* Ba2Au6Si3 (barium gold silicide) (P-62m): DFT-r2SCAN (remark: metallic, and in good metals electrons carry most of the heat) bulk modulus divided by modulus of rigidity 3.64, vl 3.16 km/s, shear sound velocity 1.41 km/s, average sound speed v_avg 1.60 km/s, TD 169 K, minimum lattice thermal conductivity 0.42 W/mK
* BaZn2F6 (barium zinc fluoride) (P-31m): DFT-r2SCAN bulk modulus divided by modulus of rigidity 3.05, vl 4.59 km/s, shear sound velocity 2.19 km/s, average sound speed v_avg 2.46 km/s, TD 295 K, minimum lattice thermal conductivity 0.80 W/mK
* Hf2ZrAlN (hafnium zirconium aluminum nitride) (Cmcm): DFT-r2SCAN (remark: metallic, and in good metals electrons carry most of the heat) bulk modulus divided by modulus of rigidity 1.50, vl 5.57 km/s, shear sound velocity 3.31 km/s, average sound speed v_avg 3.66 km/s, TD 425 K, minimum lattice thermal conductivity 1.0 W/mK
* Nb4SiSe8 (R3m): DFT-r2SCAN bulk modulus divided by modulus of rigidity 1.74, vl 4.55 km/s, shear sound velocity 2.60 km/s, average sound speed v_avg 2.89 km/s, TD 307 K, minimum lattice thermal conductivity 0.69 W/mK
* La5InTe4 (lanthanum indium telluride) (I4/m): r2SCAN+rVV10 (remark: metallic, and in good metals electrons carry most of the heat) bulk modulus divided by modulus of rigidity 1.96, vl 3.82 km/s, shear sound velocity 2.11 km/s, average sound speed v_avg 2.35 km/s, TD 215 K, minimum lattice thermal conductivity 0.42 W/mK
* CuMg6MnO8 (copper magnesium manganese oxide) (P4/mmm): r2SCAN+U (remark: metallic, and in good metals electrons carry most of the heat) bulk modulus divided by modulus of rigidity 1.69, vl 8.42 km/s, shear sound velocity 4.84 km/s, average sound speed v_avg 5.37 km/s, TD 755 K, minimum lattice thermal conductivity 2.2 W/mK
* intermetallic Ti4Mo5 (C2/m): DFT-r2SCAN (remark: metallic, and in good metals electrons carry most of the heat) bulk modulus divided by modulus of rigidity 3.76, vl 5.67 km/s, shear sound velocity 2.51 km/s, average sound speed v_avg 2.84 km/s, TD 336 K, minimum lattice thermal conductivity 0.94 W/mK
* intermetallic YSc2Cu3 (P4/mmm): DFT-r2SCAN (remark: metallic, and in good metals electrons carry most of the heat) bulk modulus divided by modulus of rigidity 2.17, vl 5.02 km/s, shear sound velocity 2.68 km/s, average sound speed v_avg 3.00 km/s, TD 340 K, minimum lattice thermal conductivity 0.84 W/mK
* intermetallic TaW6Mo5 (Immm): DFT-r2SCAN (remark: metallic, and in good metals electrons carry most of the heat) bulk modulus divided by modulus of rigidity 2.07, vl 5.59 km/s, shear sound velocity 3.03 km/s, average sound speed v_avg 3.38 km/s, TD 400 K, minimum lattice thermal conductivity 1.0 W/mK
* RhPb2 (I4/mcm): DFT-r2SCAN (remark: metallic, and in good metals electrons carry most of the heat) bulk modulus divided by modulus of rigidity 2.75, vl 3.25 km/s, shear sound velocity 1.61 km/s, average sound speed v_avg 1.81 km/s, TD 192 K, minimum lattice thermal conductivity 0.46 W/mK
* AsI3 (R-3): r2SCAN+rVV10 bulk modulus divided by modulus of rigidity 1.02, vl 2.06 km/s, shear sound velocity 1.34 km/s, average sound speed v_avg 1.47 km/s, TD 131 K, minimum lattice thermal conductivity 0.23 W/mK
* intermetallic Ba2Pd2Al3 (C2/m): DFT-r2SCAN (remark: metallic, and in good metals electrons carry most of the heat) bulk modulus divided by modulus of rigidity 2.31, vl 4.05 km/s, shear sound velocity 2.12 km/s, average sound speed v_avg 2.37 km/s, TD 244 K, minimum lattice thermal conductivity 0.55 W/mK
* SrRh3Zn2 (P6/mmm): DFT-r2SCAN (remark: metallic, and in good metals electrons carry most of the heat) bulk modulus divided by modulus of rigidity 2.38, vl 4.87 km/s, shear sound velocity 2.53 km/s, average sound speed v_avg 2.83 km/s, TD 325 K, minimum lattice thermal conductivity 0.82 W/mK
* intermetallic CaInBi2 (P4/mmm): r2SCAN+rVV10 (remark: metallic, and in good metals electrons carry most of the heat) bulk modulus divided by modulus of rigidity 3.43, vl 2.78 km/s, shear sound velocity 1.28 km/s, average sound speed v_avg 1.44 km/s, TD 140 K, minimum lattice thermal conductivity 0.32 W/mK
* Pd3PtB (Immm): DFT-r2SCAN (remark: metallic, and in good metals electrons carry most of the heat) bulk modulus divided by modulus of rigidity 4.63, vl 4.40 km/s, shear sound velocity 1.80 km/s, average sound speed v_avg 2.04 km/s, TD 253 K, minimum lattice thermal conductivity 0.78 W/mK
* intermetallic Ti4CoBi2 (I4/mcm): DFT-r2SCAN (remark: metallic, and in good metals electrons carry most of the heat) bulk modulus divided by modulus of rigidity 1.57, vl 4.42 km/s, shear sound velocity 2.60 km/s, average sound speed v_avg 2.88 km/s, TD 319 K, minimum lattice thermal conductivity 0.74 W/mK
* Cu2FeSiS4 (I-42m): DFT-r2SCAN bulk modulus divided by modulus of rigidity 2.49, vl 5.81 km/s, shear sound velocity 2.97 km/s, average sound speed v_avg 3.33 km/s, TD 380 K, minimum lattice thermal conductivity 0.96 W/mK
* Y8CSe3S4 (R-3m): DFT-r2SCAN (remark: metallic, and in good metals electrons carry most of the heat) bulk modulus divided by modulus of rigidity 1.60, vl 5.67 km/s, shear sound velocity 3.31 km/s, average sound speed v_avg 3.67 km/s, TD 392 K, minimum lattice thermal conductivity 0.88 W/mK
* C9H15GdO12 (Cc): r2SCAN+rVV10 bulk modulus divided by modulus of rigidity 3.15, vl 4.95 km/s, shear sound velocity 2.34 km/s, average sound speed v_avg 2.63 km/s, TD 388 K, minimum lattice thermal conductivity 1.3 W/mK
* SrV6O11 (P21/m): r2SCAN+U bulk modulus divided by modulus of rigidity 2.18, vl 7.97 km/s, shear sound velocity 4.25 km/s, average sound speed v_avg 4.75 km/s, TD 643 K, minimum lattice thermal conductivity 1.9 W/mK
* SrMgSn(PO4)2 (P-1): DFT-r2SCAN bulk modulus divided by modulus of rigidity 1.54, vl 4.27 km/s, shear sound velocity 2.52 km/s, average sound speed v_avg 2.79 km/s, TD 339 K, minimum lattice thermal conductivity 0.86 W/mK
* CaFe2AsP (I4mm): DFT-r2SCAN (remark: metallic, and in good metals electrons carry most of the heat) bulk modulus divided by modulus of rigidity 1.94, vl 4.58 km/s, shear sound velocity 2.53 km/s, average sound speed v_avg 2.82 km/s, TD 324 K, minimum lattice thermal conductivity 0.80 W/mK
* intermetallic NbPd2Zn (P4/mmm): DFT-r2SCAN (remark: metallic, and in good metals electrons carry most of the heat) bulk modulus divided by modulus of rigidity 2.47, vl 5.24 km/s, shear sound velocity 2.69 km/s, average sound speed v_avg 3.01 km/s, TD 364 K, minimum lattice thermal conductivity 0.97 W/mK
* HfCuAs2 (hafnium copper arsenide) (P4/nmm): DFT-r2SCAN (remark: metallic, and in good metals electrons carry most of the heat) bulk modulus divided by modulus of rigidity 2.50, vl 4.39 km/s, shear sound velocity 2.24 km/s, average sound speed v_avg 2.51 km/s, TD 293 K, minimum lattice thermal conductivity 0.76 W/mK